Computed values

With r2SCAN+rVV10, we obtain for monoclinic Ta₇Se₁₂ (tantalum selenide) (No. 12) an avg. Bader charge (Ta) of 1.51 e and an avg. Bader charge (Se) of -0.88 e.
Calculations on Mg6Rh5Ir (Immm) with DFT-r2SCAN yield an avg. Bader charge (Mg) of 1.59 e, an avg. Bader charge (Rh) of -1.51 e and an avg. Bader charge (Ir) of -1.97 e.
With r2SCAN+rVV10, we obtain for triclinic C₁₆H₁₅NO₈ (No. 2) an avg. Bader charge (C) of 0.42 e, an avg. Bader charge (H) of 0.28 e, an avg. Bader charge (O) of -1.23 e and an avg. Bader charge (N) of -1.21 e.
Calculations on monoclinic Br₂H₆N₂Ni (No. 12) with r2SCAN+U+rVV10 yield an avg. Bader charge (Ni) of 1.12 e, an avg. Bader charge (N) of -1.16 e, an avg. Bader charge (H) of 0.41 e and an avg. Bader charge (Br) of -0.65 e.
Calculations on monoclinic K₂Ba₂NpO₆ (potassium barium neptunium oxide) (No. 12) with r2SCAN+U yield an avg. Bader charge (K) of 0.84 e, an avg. Bader charge (Ba) of 1.55 e, an avg. Bader charge (Np) of 2.74 e and an avg. Bader charge (O) of -1.25 e.
Calculations on orthorhombic RbZnRhF₆ (rubidium zinc rhodium fluoride) (No. 74) with DFT-r2SCAN yield an avg. Bader charge (Rb) of 0.94 e, an avg. Bader charge (Zn) of 1.54 e, an avg. Bader charge (Rh) of 1.68 e and an avg. Bader charge (F) of -0.69 e.
Calculations on CuAu2Br6 (P21/c) with r2SCAN+rVV10 yield an avg. Bader charge (Cu) of 0.81 e, an avg. Bader charge (Au) of 0.45 e and an avg. Bader charge (Br) of -0.29 e.
With DFT-r2SCAN, we obtain for CaLaNiRh (Amm2) an avg. Bader charge (Ca) of 1.29 e, an avg. Bader charge (La) of 1.23 e, an avg. Bader charge (Ni) of -1.02 e and an avg. Bader charge (Rh) of -1.50 e.
Calculations on La3Mg7Cu4 (C2/m) with DFT-r2SCAN yield an avg. Bader charge (La) of 1.15 e, an avg. Bader charge (Mg) of 1.04 e and an avg. Bader charge (Cu) of -2.69 e.
Calculations on rhombohedral NaPuSSe (No. 160) with DFT-r2SCAN yield an avg. Bader charge (Na) of 0.87 e, an avg. Bader charge (Pu) of 1.78 e, an avg. Bader charge (Se) of -1.29 e and an avg. Bader charge (S) of -1.35 e.
Calculations on Ba2GaAsP (Pmmn) with r2SCAN+rVV10 yield an avg. Bader charge (Ba) of 1.30 e, an avg. Bader charge (Ga) of 0.18 e, an avg. Bader charge (As) of -1.47 e and an avg. Bader charge (P) of -1.31 e.
With DFT-r2SCAN, we obtain for tetragonal BaAg₄Sb₂ (barium silver antimonide) (No. 136) an avg. Bader charge (Ba) of 1.29 e, an avg. Bader charge (Ag) of -0.04 e and an avg. Bader charge (Sb) of -0.57 e.
Calculations on SrCuScTe2S (Cmcm) with DFT-r2SCAN yield an avg. Bader charge (Sr) of 1.50 e, an avg. Bader charge (Cu) of 0.31 e, an avg. Bader charge (Sc) of 1.75 e, an avg. Bader charge (Te) of -1.14 e and an avg. Bader charge (S) of -1.28 e.
Calculations on rhombohedral K₆PaO₆ (potassium protactinium oxide) (No. 148) with DFT-r2SCAN yield an avg. Bader charge (K) of 0.81 e, an avg. Bader charge (Pa) of 2.85 e and an avg. Bader charge (O) of -1.29 e.
Calculations on Ni7Ir3 (C2/m) with DFT-r2SCAN yield an avg. Bader charge (Ni) of 0.20 e and an avg. Bader charge (Ir) of -0.47 e.
With DFT-r2SCAN, we obtain for Zr3IrGa5 (P-62m) an avg. Bader charge (Zr) of 1.46 e, an avg. Bader charge (Ir) of -1.75 e and an avg. Bader charge (Ga) of -0.53 e.
With r2SCAN+rVV10, we obtain for triclinic C₈H₄F₄N₂O (No. 2) an avg. Bader charge (C) of 0.72 e, an avg. Bader charge (H) of 0.20 e, an avg. Bader charge (O) of -1.26 e, an avg. Bader charge (N) of -1.32 e and an avg. Bader charge (F) of -0.67 e.
With DFT-r2SCAN, we obtain for cubic Rh-Sn-Bi compound RhSnBi (No. 216) an avg. Bader charge (Rh) of -0.77 e, an avg. Bader charge (Sn) of 0.46 e and an avg. Bader charge (Bi) of 0.31 e.
With DFT-r2SCAN, we obtain for monoclinic Cu₂S (copper sulfide) (No. 4) an avg. Bader charge (Cu) of 0.39 e and an avg. Bader charge (S) of -0.78 e.
Calculations on rhombohedral Rb₃LaCl₆ (rubidium lanthanum chloride) (No. 148) with r2SCAN+rVV10 yield an avg. Bader charge (Rb) of 0.88 e, an avg. Bader charge (La) of 2.11 e and an avg. Bader charge (Cl) of -0.79 e.
Calculations on hexagonal Ca-Sc-Ga compound CaSc₂Ga₆ (No. 191) with DFT-r2SCAN yield an avg. Bader charge (Ca) of 1.28 e, an avg. Bader charge (Sc) of 1.45 e and an avg. Bader charge (Ga) of -0.70 e.
With DFT-r2SCAN, we obtain for monoclinic La-Mg-Ni compound LaMg₉Ni₃ (No. 12) an avg. Bader charge (La) of 1.02 e, an avg. Bader charge (Mg) of 1.12 e and an avg. Bader charge (Ni) of -3.71 e.
Calculations on Nb3Ru4Sn (Pmma) with DFT-r2SCAN yield an avg. Bader charge (Nb) of 1.18 e, an avg. Bader charge (Ru) of -0.97 e and an avg. Bader charge (Sn) of 0.33 e.
With DFT-r2SCAN, we obtain for orthorhombic Na-Pt-Pb compound NaPtPb₂ (No. 63) an avg. Bader charge (Na) of 0.83 e, an avg. Bader charge (Pt) of -1.11 e and an avg. Bader charge (Pb) of 0.14 e.